Simulation summary

formula  symmetry  system  observed  theory  Néel temperature T_N from a fit to the energies of magnetic orderings [K]
Mn3 Te4 Zn1  P4/nmm  transition: Néel  -  r2SCAN+rVV10 fit to orders, Monte Carlo  367
Fe1 Li1 O4  P4_2/n  transition: Néel  -  r2SCAN+U fit to orders, Monte Carlo  232
CoSO4 (cobalt sulfate)  Cmcm  -  Néel temperature = 15.5 K (α, CrVO4 type)  r2SCAN+U fit to orders, Monte Carlo  18
Co2 O5 P1  C2/c  transition: Néel  -  r2SCAN+U fit to orders, Monte Carlo  296